Simulation summary

orthorhombic-I HfO2 (space group Pbca), Nb on Hf's site, in the growth that favours it most | r²SCAN with HSE06 band edges | formation energy with Fermi level at valence band top (charge +1): -3.45 eV | formation energy with Fermi level at valence band top (charge 0): 0.56 eV | formation energy with Fermi level at valence band top (charge -1): 5.08 eV